## ScCoRuP2 [#119]
r²SCAN results
imaginary part of the dielectric constant due to interband transitions at 0.5 eV: 29
imaginary part of the dielectric constant due to interband transitions at 0.75 eV: 31
imaginary part of the dielectric constant due to interband transitions at 1 eV: 37
imaginary part of the dielectric constant due to interband transitions at 1.25 eV: 29
imaginary part of the dielectric constant due to interband transitions at 1.5 eV: 23
imaginary part of the dielectric constant due to interband transitions at 2 eV: 16

## In6SnBi2 [#38]
r2SCAN+rVV10 results
imaginary part of the dielectric constant due to interband transitions at 0.5 eV: 143
imaginary part of the dielectric constant due to interband transitions at 0.75 eV: 105
imaginary part of the dielectric constant due to interband transitions at 1 eV: 73
imaginary part of the dielectric constant due to interband transitions at 1.25 eV: 60
imaginary part of the dielectric constant due to interband transitions at 1.5 eV: 50
imaginary part of the dielectric constant due to interband transitions at 2 eV: 31

## MgPd4GaAl2 [#166]
r²SCAN results
imaginary part of the dielectric constant due to interband transitions at 0.5 eV: 49
imaginary part of the dielectric constant due to interband transitions at 0.75 eV: 26
imaginary part of the dielectric constant due to interband transitions at 1 eV: 8.1
imaginary part of the dielectric constant due to interband transitions at 1.25 eV: 3.6
imaginary part of the dielectric constant due to interband transitions at 1.5 eV: 2.1
imaginary part of the dielectric constant due to interband transitions at 2 eV: 1.9

## pyrochlore PbSnO3
r²SCAN results
imaginary part of the dielectric constant due to interband transitions at 3 eV: 2.5
imaginary part of the dielectric constant due to interband transitions at 5 eV: 4.3

## MnAgZn4 [P4/mmm]
r²SCAN results
imaginary part of the dielectric constant due to interband transitions at 3 eV: 13
imaginary part of the dielectric constant due to interband transitions at 5 eV: 4.2

## SrAg2ZnSn [Imm2]
r²SCAN results
imaginary part of the dielectric constant due to interband transitions at 3 eV: 6.4
imaginary part of the dielectric constant due to interband transitions at 5 eV: 4.4

## WFe5 [#216]
r²SCAN results
imaginary part of the dielectric constant due to interband transitions at 0.5 eV: 85
imaginary part of the dielectric constant due to interband transitions at 0.75 eV: 54
imaginary part of the dielectric constant due to interband transitions at 1 eV: 47
imaginary part of the dielectric constant due to interband transitions at 1.25 eV: 28
imaginary part of the dielectric constant due to interband transitions at 1.5 eV: 33
imaginary part of the dielectric constant due to interband transitions at 2 eV: 31

## Y5CuTe4 [#87]
r2SCAN+rVV10 results
imaginary part of the dielectric constant due to interband transitions at 3 eV: 6.5
imaginary part of the dielectric constant due to interband transitions at 5 eV: 8.9

## Co2Se3S [C2/m]
r2SCAN+rVV10 results
imaginary part of the dielectric constant due to interband transitions at 0.5 eV: 41
imaginary part of the dielectric constant due to interband transitions at 0.75 eV: 28
imaginary part of the dielectric constant due to interband transitions at 1 eV: 23
imaginary part of the dielectric constant due to interband transitions at 1.25 eV: 24
imaginary part of the dielectric constant due to interband transitions at 1.5 eV: 18
imaginary part of the dielectric constant due to interband transitions at 2 eV: 17

## Pd9ZnAl2 [P4/mmm]
r²SCAN results
imaginary part of the dielectric constant due to interband transitions at 3 eV: 11
imaginary part of the dielectric constant due to interband transitions at 5 eV: 5.8

## Ti3Ru4Al [Pmmm]
r²SCAN results
imaginary part of the dielectric constant due to interband transitions at 0.5 eV: 36
imaginary part of the dielectric constant due to interband transitions at 0.75 eV: 13
imaginary part of the dielectric constant due to interband transitions at 1 eV: 8.3
imaginary part of the dielectric constant due to interband transitions at 1.25 eV: 6.5
imaginary part of the dielectric constant due to interband transitions at 1.5 eV: 16
imaginary part of the dielectric constant due to interband transitions at 2 eV: 32

## WFe4Zn [#216]
r²SCAN results
imaginary part of the dielectric constant due to interband transitions at 3 eV: 21
imaginary part of the dielectric constant due to interband transitions at 5 eV: 12

## NiCu2Sn4 [#12]
r²SCAN results
imaginary part of the dielectric constant due to interband transitions at 3 eV: 15
imaginary part of the dielectric constant due to interband transitions at 5 eV: 6.7

## Pd4Ga3Al [R3]
r²SCAN results
imaginary part of the dielectric constant due to interband transitions at 0.5 eV: 32
imaginary part of the dielectric constant due to interband transitions at 0.75 eV: 46
imaginary part of the dielectric constant due to interband transitions at 1 eV: 29
imaginary part of the dielectric constant due to interband transitions at 1.25 eV: 23
imaginary part of the dielectric constant due to interband transitions at 1.5 eV: 21
imaginary part of the dielectric constant due to interband transitions at 2 eV: 24

## YBiPdSe3 [Cmcm]
r2SCAN+rVV10 results
imaginary part of the dielectric constant due to interband transitions at 3 eV: 12
imaginary part of the dielectric constant due to interband transitions at 5 eV: 8.8

## Y3As2Te [#164]
r2SCAN+rVV10 results
imaginary part of the dielectric constant due to interband transitions at 0.5 eV: 0.71
imaginary part of the dielectric constant due to interband transitions at 0.75 eV: 18
imaginary part of the dielectric constant due to interband transitions at 1 eV: 11
imaginary part of the dielectric constant due to interband transitions at 1.25 eV: 4.3
imaginary part of the dielectric constant due to interband transitions at 1.5 eV: 2.8
imaginary part of the dielectric constant due to interband transitions at 2 eV: 4.3